[DFT (r2SCAN)] ErCu2In (Fm-3m), (110) surface, 4.6 Å film: density of states within about 0.2 eV of the Fermi level = 1.089 states/eV per atom, spin polarisation near the Fermi level = -56.91 %, largest spin moment on one atom = 2.633 μB
[mTASK] orthorhombic Bi2Pd5Sr (#71): density of states within about 0.2 eV of the Fermi level = 0.418 states/eV per atom
[DFT (r2SCAN)] Sc3IrGa2Al3 (P-62m), (10-10) surface, 5.7 Å film: density of states within about 0.2 eV of the Fermi level = 1.054 states/eV per atom
[DFT (r2SCAN)] monoclinic InIr (#12), (100) face, 12.0 Å thick: density of states within about 0.2 eV of the Fermi level = 0.561 states/eV per atom
[r2SCAN+rVV10] tetragonal In5ZnRh2 (#84), (001) face, 7.1 Å thick: density of states within about 0.2 eV of the Fermi level = 0.476 states/eV per atom
[N12] orthorhombic GaIn6Mg5 (#71), (001) face, 6.7 Å thick: density of states within about 0.2 eV of the Fermi level = 0.622 states/eV per atom
[DFT (LDA)] cubic Zn2ZrY (#225), (110) face, 9.6 Å thick: density of states within about 0.2 eV of the Fermi level = 1.061 states/eV per atom
[r2SCAN+rVV10+SOC] monoclinic Au8Pd2Y (#12), (100) face, 14.4 Å thick: density of states within about 0.2 eV of the Fermi level = 0.357 states/eV per atom
[DFT (LDA)] orthorhombic NiCo4 (#71): density of states within about 0.2 eV of the Fermi level = 1.096 states/eV per atom, spin polarisation near the Fermi level = -73.46 %, largest spin moment on one atom = 1.686 μB
[WC] trigonal Cu5Ni (#164), (11-20) face, 6.3 Å thick: density of states within about 0.2 eV of the Fermi level = 0.549 states/eV per atom, spin polarisation near the Fermi level = -27.23 %, largest spin moment on one atom = 0.499 μB
[DFT (LDA)] tetragonal PdSrP (#109), (100) face, 6.3 Å thick: density of states within about 0.2 eV of the Fermi level = 0.705 states/eV per atom
[DFT (r2SCAN)] GaZn2Y, (10-10) thin film, slab thickness of about 7 Å, indexed in the ordered cell, Y atoms nearest the surface replaced with Gd: density of states within about 0.2 eV of the Fermi level = 0.483 states/eV per atom, spin polarisation near the Fermi level = 24.39 %, largest spin moment on one atom = 7.170 μB
[r2SCAN+rVV10] Y3CoAl3Sn2 (P-62m), (10-10) surface, 18.6 Å film: density of states within about 0.2 eV of the Fermi level = 0.382 states/eV per atom
[hybrid DFT (HSE06)] trigonal Au6Ca2Sb (#164), (10-10) face, 22.0 Å thick: density of states within about 0.2 eV of the Fermi level = 0.277 states/eV per atom
[DFT (r2SCAN)] Ti5Ru6As (Immm), (001) surface, 6.4 Å film: density of states within about 0.2 eV of the Fermi level = 0.718 states/eV per atom
[hybrid DFT (HSE06)] tetragonal Ir2HfSc (#123): density of states within about 0.2 eV of the Fermi level = 0.262 states/eV per atom, mean Fermi velocity = 7.803 10⁵ m/s
[r2SCAN+SOC] hexagonal Zn6Pt3Sr2 (#189), (10-10) face, 13.3 Å thick: density of states within about 0.2 eV of the Fermi level = 0.403 states/eV per atom
[optB86b-vdW] V5Mo (C2/m): density of states within about 0.2 eV of the Fermi level = 1.462 states/eV per atom
[r2SCAN+SOC] tetragonal Pt4Mo (#139), (110) face, 3.9 Å thick: density of states within about 0.2 eV of the Fermi level = 1.188 states/eV per atom
[DFT (r2SCAN)] orthorhombic Co2Mn (#63), (010) face, 6.3 Å thick: density of states within about 0.2 eV of the Fermi level = 1.188 states/eV per atom, spin polarisation near the Fermi level = -63.25 %, largest spin moment on one atom = 3.267 μB
[DFT-PBEsol] rhombohedral PtSrBaGe (#160): density of states within about 0.2 eV of the Fermi level = 0.644 states/eV per atom, mean Fermi velocity = 2.734 10⁵ m/s, shear modulus (Hill average) = 8.74 GPa, Young's modulus (Hill average) = 23.09 GPa, elastic constant C11 = 66.72 GPa, elastic constant C12 = 28.48 GPa
[rMS-RPBEl] orthorhombic Al3PtTi2 (#65), (010) face, 12.0 Å thick: density of states within about 0.2 eV of the Fermi level = 0.772 states/eV per atom
[SOGGA] NpOSe (P4/nmm), (100) surface, 9.5 Å film (remark: doubtful): density of states within about 0.2 eV of the Fermi level = 2.008 states/eV per atom, spin polarisation near the Fermi level = 100 %
[r2SCAN+SOC] orthorhombic Al2AuTi3 (#65): density of states within about 0.2 eV of the Fermi level = 0.928 states/eV per atom
[r2SCAN+rVV10] cubic NiRuY2 (#225), (110) face, 4.7 Å thick: density of states within about 0.2 eV of the Fermi level = 0.754 states/eV per atom
[DFT (r2SCAN)] Sc6Ga2N (Fm-3m): density of states within about 0.2 eV of the Fermi level = 0.903 states/eV per atom
[DFT (r2SCAN)] tetragonal Rh3Ir4 (#139), (101) face, 8.0 Å thick: density of states within about 0.2 eV of the Fermi level = 1.324 states/eV per atom
[DFT (r2SCAN)] Sc2RuCo (P4/mmm), (110) surface, 6.6 Å film: density of states within about 0.2 eV of the Fermi level = 1.033 states/eV per atom
[DFT (r2SCAN)] AlCu2, (10-10) thin film, approximately 11 Å thick, {211} in cubic notation, with platinum replacing the outermost aluminum: density of states within about 0.2 eV of the Fermi level = 0.328 states/eV per atom
[HSE12+SOC] PtSi2 (Pnnm), (010) surface, 12.0 Å film: density of states within about 0.2 eV of the Fermi level = 0.291 states/eV per atom
[DFT (LDA)] Sc3Ir2Cu (Cmmm), (100) surface, 6.8 Å film: density of states within about 0.2 eV of the Fermi level = 0.638 states/eV per atom
[hybrid DFT (HSE06)] tetragonal RuCaBN (#129), (100) face, 3.6 Å thick: density of states within about 0.2 eV of the Fermi level = 0.536 states/eV per atom